First-principles data

According to DFT-PBEsol, hexagonal aluminum nitride (space group P63mc) (wurtzite structure, in compression along [2-1-10], other stresses relaxed) (remark: past the first instability in r2SCAN) has a true compressive stress (at 14% compressive strain) of 66.4 GPa. According to DFT-r2SCAN, AlAs (space group F-43m) (in compression along [110], other stresses relaxed) has a true compressive stress (at 12% compressive strain) of 19.0 GPa. According to RPBE, tetragonal titanium aluminide (space group P4/mmm) (L10 structure, in compression along [110], other stresses relaxed) (remark: past the first instability in r2SCAN) has a true compressive stress (at 14% compressive strain) of 33.5 GPa, a true compressive stress (at 16% compressive strain) of 41.9 GPa, a true compressive stress (at 18% compressive strain) of 52.1 GPa, a true compressive stress (at 20% compressive strain) of 63.1 GPa, a true compressive stress (at 22% compressive strain) of 75.7 GPa and a true compressive stress (at 24% compressive strain) of 90.1 GPa.